Simulation summary

cesium aluminum selenide CsAlSe$_3$ [Cc], under biaxial strain of +0.8% in the (001) plane
functional: B3LYP
calculated band-gap energy: 3.11 eV

InAl4As4P [R3m]
functional: PET-MAD-S 1.6+D3(BJ) (machine-learned potential)
volume: 23.1 A^3/atom

Ta3RuN4 [P-6m2]
functional: SCAN
D(E) averaged from about 0.2 eV below to about 0.2 eV above E$_F$: 0.446 states/eV per atom

Ta$_2$MoAsP$_2$ [Amm2]
functional: r2SCAN+SOC
E$_{form}$: -0.76 eV atom⁻¹

Ca-Cu-Zn-Al compound CaCuZnAl [R3m]
functional: PET-MAD-S 1.6 (machine-learned potential)
remark: without LO-TO splitting
highest optical phonon frequency at Γ: 329 1/cm

LaZnAl [Imma]
functional: PBEsol
E$_{form}$: -0.42 eV atom⁻¹

gallium lead oxide GaPbO$_3$ [P-31m], at the lattice parameters of AlPbO$_3$
functional: PBE0-1/3+SOC
calculated direct band gap: 3.541 eV

LiIr2Ge2 [I4/mmm]
functional: MACE-MPA-0 (machine-learned potential)
remark: without LO-TO splitting
highest optical phonon frequency at Γ: 274 1/cm

WVSe3Te [P3m1]
functional: HSE06+D3(BJ)
calculated band-gap energy: 0.00 eV

cesium sodium cadmium fluoride Cs$_2$NaCdF$_6$ [Fm-3m]
functional: PBEsol
ρ: 4.851 g/cm3
mean distance to the closest neighbouring atom: 2.359 angstrom
lattice parameter along the a axis: 8.902 angstrom
average distance from the Na site to its 6 nearest neighbors: 2.310 angstrom

cesium potassium lanthanum telluride Cs$_2$KLa$_3$Te$_6$ [C2/m]
functional: HSE06
calculated band-gap energy: 2.28 eV

MgLa2HfO6 [R-3]
functional: r2SCAN+D3(BJ)
static dielectric constant κ: 71.1